DFT results

AgInSe2 in P42/m
functional: r2SCAN meta-GGA
bulk modulus K: 8 GPa
experimental value: AgInSe2 (chalcopyrite, I-42d): bulk modulus 42 GPa

BaBiAsO6 in P312
functional: PBEsol+D3(BJ)
calculated minimum direct energy gap: 1.595 eV

Ag5Ca4Sr in P4/mmm
functional: PET-OMat-S (machine-learned potential)
remark: without LO-TO splitting
ω_max(Γ): 169 cm-1

Sr2Au6Sn in C2/m
functional: DFT (PBEsol)
calculated band gap: 0.00 eV

SnO2 in Fd-3m, -3.6% uniaxial strain along [110], other dimensions held
functional: DFT (PBEsol)
strain energy per atom: 11.28 meV atom⁻¹
uniaxial stress σ (positive in tension): -6.644 GPa

Ag2RaS4Si in I222
functional: r2SCAN meta-GGA
hole effective mass m_h* harmonically averaged over directions: 0.474 m0

AuLaO2 in Pnnm, +0.5% biaxial strain in the (010) plane
functional: HSE06+BSE
real part of the complex refractive index at 589 nm with excitonic effects: 2.519

CsNaBi2Ti4O12 in Amm2
functional: SevenNet-0 (machine-learned potential)
E_f: -2.44 eV/atom

GeTaW2 in Ama2
functional: r2SCAN meta-GGA
E_f: -0.02 eV/atom

Y5Mo2O12 in C2/m, +1.5% uniaxial strain along [100]
functional: HSE06 hybrid DFT
calculated band gap: 1.31 eV

CsCl-type BaO
functional: r2SCAN meta-GGA
remark: doubtful
mean NN distance: 2.873 Å
avg. NN distance at the Ba site (8 neighbors): 2.873 Å

C14H14PtO16 in P-1
functional: r2SCAN+rVV10
E_f: -0.74 eV/atom

Ti2Si2MoC5 in P3m1, P3m1 order with 25% unlike pairs
functional: HSE06 hybrid DFT
calculated band gap: 0.00 eV

GeN2V3 in P6_3/mmc, on the lattice of Ti3GeN2
functional: r2SCAN meta-GGA
remark: doubtful
DOS near E_F (about ±0.4 eV): 0.580 states/eV per atom
near-E_F spin polarization: -10.61 %
maximum spin magnetic moment on a single atom: 1.741 μB

S5SeZn6 in P31m
functional: PET-OMat-S (machine-learned potential)
volume: 20.8 Å^3/atom

Se3Sn4Te in Cmmm, +1.2% biaxial strain in the (010) plane
functional: DFT (PBEsol)
calculated band gap: 0.00 eV

Co2Ni3Pt2 in C2/m, +1.6% uniaxial strain along [010]
functional: HSE03
magnetic moment per atom: 1.12 μB per atom

AgF2 in Immm, +4.5% biaxial strain in the (010) plane
functional: r2SCAN+D3(BJ)
DOS near E_F (about ±0.2 eV): 0.582 states/eV per atom
mean carrier speed at the Fermi energy: 2.170 10⁵ m/s
strain energy per atom: 21.00 meV atom⁻¹
mean in-plane stress (negative in compression): 5.320 GPa

AlCo4Ga3 in R-3m, at 1.5 GPa
functional: r2SCAN meta-GGA
DOS near E_F (about ±0.2 eV): 0.562 states/eV per atom

C1b MnNiSb, +0.75% biaxial strain in the (001) plane
functional: WC
magnetic moment per atom: 1.33 μB per atom
experimental value: unstrained MnNiSb (C1b, F-43m): saturation moment per atom 1.28 μB

Br2I4In2Sn in C2/m
functional: DFT (PBEsol)
volume: 35.7 Å^3/atom

HNbSSe in R3m
functional: DD-r2SCANH
calculated minimum direct energy gap: 2.837 eV

Ga7InS3Se5 in P3m1, -4.5% biaxial strain in the (0001) plane
functional: rev-vdW-DF2
strain energy per atom: 38.60 meV atom⁻¹
mean in-plane stress (negative in compression): -5.977 GPa

TaNi2 in Fd-3m
functional: SevenNet-l3i5 (machine-learned potential)
E_f: -0.25 eV/atom

Al5Te6 in C2/m
functional: optB88-vdW
remark: doubtful: it includes the strain energy of another functional's geometry
E_f: -0.34 eV/atom

NiRu4Si5 in C2/m
functional: DFT-LDA
DOS near E_F (about ±0.2 eV): 0.532 states/eV per atom

Sc2In3Ga2N7 in I4mm, at 4 GPa
functional: r2SCAN meta-GGA
lattice constant a: 3.181 Å
c-axis lattice parameter: 31.29 Å
density ρ: 7.050 g/cm3
mean NN distance: 2.177 Å
shortest Sc–X distance (X in the first shell): 2.108 Å
d_max from Sc to its first coordination shell: 2.324 Å

AuIr3Y4 in P4/mmm, +3% uniaxial strain along [100]
functional: MACE-MPA-0 (machine-learned potential)
strain energy per atom: 4.294 meV atom⁻¹
uniaxial stress σ (positive in tension): 2.370 GPa

MgS3Te2Zn4 in R3m
functional: r2SCAN meta-GGA
lattice constant a: 4.041 Å
c-axis lattice parameter: 50.38 Å
density ρ: 4.455 g/cm3
mean NN distance: 2.427 Å

AlLu4Mg3 in P4/mmm, +2.4% biaxial strain in the (001) plane, other dimensions held
functional: EV93
DOS near E_F (about ±0.2 eV): 0.761 states/eV per atom

AsS4Sc4 in C2/m, +1.5% uniaxial strain along [100]
functional: r2SCAN meta-GGA
DOS near E_F (about ±0.2 eV): 0.266 states/eV per atom
strain energy per atom: 1.525 meV atom⁻¹
uniaxial stress σ (positive in tension): 1.555 GPa

Al4CdIn2La in P4/mmm, +3% uniaxial strain along [110]
functional: DFT (PBEsol)
volume: 22.9 Å^3/atom